{"formula": "freestanding (001)-oriented monoclinic HfO2 (P21/c) thin film with a thickness of 12 cation layers", "case": "bare", "xc": "r²SCAN+rVV10", "remark": "not checked against measurements", "distance between cation planes 1 and 2, counting inward from the surface (average of top and bottom faces) [Å]": 2.627, "distance between cation planes 2 and 3, counting inward from the surface (average of top and bottom faces) [Å]": 2.615, "distance between cation planes 3 and 4, counting inward from the surface (average of top and bottom faces) [Å]": 2.602, "distance between cation planes 4 and 5, counting inward from the surface (average of top and bottom faces) [Å]": 2.594, "distance between cation planes 5 and 6, counting inward from the surface (average of top and bottom faces) [Å]": 2.591, "distance between cation planes 6 and 7, counting inward from the surface (average of top and bottom faces) [Å]": 2.590}
{"formula": "free-standing (001) slab of tetragonal (P42/nmc) ZrO2 with 6 cation layers", "case": "indexed on a 3.6 × 3.6 × 5.2 Å cell, with 3 H2O taken up on each face per 26 Å² cell", "xc": "r²SCAN+rVV10", "remark": "not checked against measurements; the film left that phase as it relaxed, and what it became depends on the search; some molecules are loosely bound and turn easily; sensitive to the arrangement of H", "interplanar spacing of cation planes 1 and 2, indexed from the surface with the higher vacuum energy level [Å]": 2.689, "interplanar spacing of cation planes 2 and 3, indexed from the surface with the higher vacuum energy level [Å]": 2.682, "interplanar spacing of cation planes 3 and 4, indexed from the surface with the higher vacuum energy level [Å]": 2.665, "interplanar spacing of cation planes 4 and 5, indexed from the surface with the higher vacuum energy level [Å]": 2.639, "interplanar spacing of cation planes 5 and 6, indexed from the surface with the higher vacuum energy level [Å]": 2.654}
{"formula": "freestanding (111)-oriented monoclinic Hf0.5Zr0.5O2 (P21/c) thin film with a thickness of 5 cation layers", "case": "Hf and Zr in alternate planes, with 2 H2O taken up on each face per 49 Å² cell", "xc": "r²SCAN+rVV10", "remark": "not checked against measurements; sensitive to the arrangement of H", "interplanar spacing of cation planes 1 and 2, indexed from the surface with the higher vacuum energy level [Å]": 2.835, "interplanar spacing of cation planes 2 and 3, indexed from the surface with the higher vacuum energy level [Å]": 2.829, "interplanar spacing of cation planes 3 and 4, indexed from the surface with the higher vacuum energy level [Å]": 2.830, "interplanar spacing of cation planes 4 and 5, indexed from the surface with the higher vacuum energy level [Å]": 2.832}